Calculated properties

the (100) NiAl2 surface [Immm] (6.2 Å thick film) was studied in TM, where its electronic density of states near the Fermi level (within about 0.2 eV) equals 0.388 states/eV per atom.

Within r2SCAN+rVV10, the (11-20) CoCuSn4 surface [R-3m] (6.6 Å thick film) is found to have an electronic density of states near the Fermi level (within about 0.2 eV) of 0.729 states/eV per atom.

Within DFT-PBEsol, Fe4CoGa [P4/mmm] is found to have an electronic density of states near the Fermi level (within about 0.2 eV) of 1.020 states/eV per atom, a spin polarization near the Fermi level of -40.01 %, an arithmetic mean of the Voigt and Reuss shear moduli of 78.05 GPa, an E_VRH of 205.5 GPa, an elastic constant C11 of 226.8 GPa and an elastic constant C12 of 143.0 GPa.

Within DFT-r2SCAN, the (311) PtGe2 surface [Fm-3m] (9.0 Å thick film) is found to have an electronic density of states near the Fermi level (within about 0.2 eV) of 0.374 states/eV per atom.

the (010) Ag2Cu3In surface [Cm] (9.1 Å thick film) was studied in DFT (LDA), where its electronic density of states near the Fermi level (within about 0.2 eV) equals 0.389 states/eV per atom.

Within DFT-r2SCAN, the (110) Zr4ZnIn surface [C2/m] (14.5 Å thick film) is found to have an electronic density of states near the Fermi level (within about 0.2 eV) of 0.656 states/eV per atom.

Within v2-sregTM, the (110) TiVC surface [I-42d] (4.8 Å thick film) (remark: doubtful: the cells may be in different spin or electronic states, so their differences needn't come from the stated change) is found to have an electronic density of states near the Fermi level (within about 0.2 eV) of 1.026 states/eV per atom.

the (100) Zr2ZnIn surface [I4/mmm] (6.5 Å thick film) was studied in DFT-HSE06, where its electronic density of states near the Fermi level (within about 0.2 eV) equals 0.703 states/eV per atom.

the (110) Ti2Nb2CN3 surface [P4/mmm] (4.3 Å thick film) was studied in DFT-HSE06, where its electronic density of states near the Fermi level (within about 0.2 eV) equals 0.492 states/eV per atom.

the (100) CaRh2GaSi surface [P4/nmm] (6.2 Å thick film) was studied in DFT-r2SCAN, where its electronic density of states near the Fermi level (within about 0.2 eV) equals 0.401 states/eV per atom.

Within DFT-PBEsol, AuAg3 [C2/m] is found to have an electronic density of states near the Fermi level (within about 0.2 eV) of 0.243 states/eV per atom and a mean magnitude of the group velocity on the Fermi surface of 12.33 10⁵ m/s.

A (001) film of HfNb6Mo2 (about 9 Å thick (on the ordered crystal's own axes)) was studied in HSEsol+SOC, where its electronic density of states near the Fermi level (within about 0.2 eV) equals 0.675 states/eV per atom.

Within optB88-vdW, a slab model of the (010) surface of Y2ScRh3 (approximately 14 Å thick, {110} in cubic notation) (remark: doubtful) is found to have an electronic density of states near the Fermi level (within about 0.2 eV) of 0.605 states/eV per atom.

Within MS0, the (11-20) SrAuAg2 surface [R3m] (4.7 Å thick film) is found to have an electronic density of states near the Fermi level (within about 0.2 eV) of 0.353 states/eV per atom.

the (010) YIr2B2 surface [Fddd] (6.9 Å thick film) was studied in DFT (LDA), where its electronic density of states near the Fermi level (within about 0.2 eV) equals 0.513 states/eV per atom.

the (100) PtAu3In2 surface [C2/m] (19.0 Å thick film) was studied in OFR2, where its electronic density of states near the Fermi level (within about 0.2 eV) equals 0.315 states/eV per atom.